Simulation summary

At the r²SCAN level, Mg5Pb in P-62m shows a density of states within about 0.4 eV of the Fermi energy of 0.395 states/eV per atom.

According to MS2, a two-dimensional (2D) nanosheet of GeBiSbTe4 in R3m (1 layer thick) (remark: doubtful) has a conduction band minimum below the vacuum level of 4.18 eV.

According to PET-OMat-S (machine-learned potential), W at the Ti position (W_{Ti}) in vacancy-ordered double perovskite Rb2TiCl6 in Fm-3m (1-in-4 replacement) has a substitution energy of 3.82 eV.

At the r²SCAN level, the (101) surface plane of NiIn2 in I4/mcm (4.2 Å slab) (remark: doubtful: it includes the strain energy of another functional's geometry) shows a surface energy per unit area of 0.83 J m-2.

According to GGA-PBEsol, Pd6Ge2Si in P3 has a density of states within about 0.4 eV of the Fermi energy of 0.224 states/eV per atom.

According to optB88-vdW, the (100) surface plane of SnSi2CGe2 in Imm2 (7.2 Å slab) has an electron work function of 4.79 eV.

According to DFT-LDA, Hf2ZrSe6 in R-3 (remark: doubtful: the gap is so narrow that the bands may be crossed or inverted) has a calculated band gap of 0.11 eV.

At the DFT-LDA level, MgSn3O4 in Amm2 shows a ΔEf of -1.86 eV per atom.

At the GGA-PBE level, the (010) surface plane of Ta2VC3 in Immm (10.9 Å slab) shows a density of states within about 0.2 eV of the Fermi energy of 0.441 states/eV per atom.

At the GGA-PBE level, WIr3O8 in Cmmm shows a density of states within about 0.4 eV of the Fermi energy of 0.439 states/eV per atom.

At the PET-OMat-S (machine-learned potential) level, the (11-20) surface plane of NbS in P-6m2 (6.5 Å slab) shows a surface energy per unit area of 1.03 J m-2.

According to vdW-DF-cx, a neutral vacancy on the In sublattice (V_{In}) (site 2 of 5) in Au4In7Sb in Amm2 (supercell size: 24 atoms) has a density of states within about 0.4 eV of the Fermi energy of 0.354 states/eV per atom.

According to PBE+D3(BJ), the (10-11) surface plane of trigonal Te in P3121 (14.8 Å slab) (remark: doubtful: it includes the strain energy of another functional's geometry) has a surface energy per unit area of 0.90 J m-2.

At the HSEsol level, Te at the Se position (Te_{Se}) (site 1 of 2) in Na5H7Se4O18 in P-1 (1-in-4 replacement) shows a calculated widest gap in the density of states around EF of 4.285 eV and a calculated occupied-unoccupied gap of 4.285 eV.

At the GGA-PBE level, Al at the Ga position (Al_{Ga}) (next to 3 As and 1 P) in CuPt-ordered Ga2PAs (1-in-14 replacement) shows a length of lattice vector a of 3.976 Å, a c lattice constant of 19.49 Å, an average distance from the impurity site to the 4 nearest atoms of 2.431 Å and a lattice volume change on a per-atom basis of 0.012 %.

According to HSE06@PBE, Cs2PdCl6 in Fm-3m has a calculated band gap of 2.69 eV.

At the r²SCAN level, MgZnHf2O6 in R3 shows a ΔEf of -3.25 eV per atom.

According to PET-OMAD-S (machine-learned potential), the (001) surface plane of Au2AgSn in Cmcm (12.3 Å slab) has a surface energy per unit area of 0.57 J m-2.

According to DFT-LDA, a two-dimensional (2D) nanosheet of HfSSe in P3m1 (5-layer-thick film) (remark: doubtful) has an ionization potential (IP) of 5.89 eV.

At the HSE06@PBE level, a neutral Se vacancy (site 2 of 3) in Sn2SSe3 in P3m1 (24-atom cell) shows a calculated widest gap in the density of states around EF of 0.588 eV and a calculated occupied-unoccupied gap of 0.588 eV.

According to r²SCAN+D3(BJ), N at the S position (N_{S}) in Zr3S2Se4 in P-3m1 (1-in-8 replacement) has a length of lattice vector a of 3.729 Å, a c lattice constant of 18.02 Å, an average distance from the impurity site to the 3 nearest atoms of 2.079 Å and a lattice volume change on a per-atom basis of -2.018 %.

At the optB88-vdW level, the (110) surface plane of rock-salt YSb in Fm-3m (13.0 Å slab) shows a density of states within about 0.2 eV of the Fermi energy of 0.255 states/eV per atom.

According to GGA-PBE, Zn at the Al position (Zn_{Al}) (site 1 of 2) in YScAl2N4 in P2/m (1-in-8 replacement) has a calculated widest gap in the density of states around EF of 0.883 eV and a calculated occupied-unoccupied gap of 0.000 eV.

At the AM05 level, Y3Sc3FeSb2 in Amm2 shows a density of states within about 0.4 eV of the Fermi energy of 1.016 states/eV per atom.